compound & space group & method & result \\
\hline
Ca3ScSn12 & P4/mmm & DFT-r2SCAN & unscreened Drude ħω_p 4.78 eV; smallest principal Drude plasma energy ħω_p 4.58 eV; lowest-energy plasmon 13.41 eV; plasmonic quality factor −ε1/ε2 at 633 nm 1.2; opaque-surface solar absorptance α_sol 20 %; luminous transmittance of a 10 nm thick film 17 % \\
NdPtSn & Pnma & DFT-r2SCAN & unscreened Drude ħω_p 3.48 eV; smallest principal Drude plasma energy ħω_p 2.86 eV; lowest-energy plasmon 13.56 eV; opaque-surface solar absorptance α_sol 49 %; luminous transmittance of a 10 nm thick film 36 %; width of the hyperbolic region 0.00 eV \\
YVMnGe2 & I-4m2 & DFT-r2SCAN & unscreened Drude ħω_p 2.40 eV; smallest principal Drude plasma energy ħω_p 2.28 eV; lowest-energy plasmon 16.32 eV; opaque-surface solar absorptance α_sol 52 %; luminous transmittance of a 10 nm thick film 23 %; width of the hyperbolic region 0.00 eV \\
Zr2IrSi & P2_1/m & DFT-r2SCAN & unscreened Drude ħω_p 3.82 eV; smallest principal Drude plasma energy ħω_p 2.83 eV; lowest-energy plasmon 17.03 eV; plasmonic quality factor −ε1/ε2 at 633 nm 0.11; opaque-surface solar absorptance α_sol 43 %; luminous transmittance of a 10 nm thick film 27 % \\